RhZn2Ga (space group P63/mmc, hexagonal) by PET-OMat-S (machine-learned potential) => isotropic shear modulus μ (Hill approximation) 36.42 GPa, VRH-averaged elastic modulus E 98.44 GPa, single-crystal elastic constant C11 177.6 GPa, single-crystal elastic constant C12 110.7 GPa, single-crystal elastic constant C13 71.66 GPa, single-crystal elastic constant C33 147.2 GPa